Calculated properties

- CdHgSTe in P3m1: DFT-PBEsol cell parameter a 4.373 angstrom, c 7.171 angstrom
- HfSn3Si2Ge2O16 in Pmm2: DFT-PBEsol mass per unit volume 6.598 g/cm3, average distance from each atom to its closest neighbor 1.864 angstrom, cell parameter a 6.389 angstrom, lattice constant b 6.503 angstrom, c 6.009 angstrom, average distance from Sn to its 6 nearest neighbors 2.050 angstrom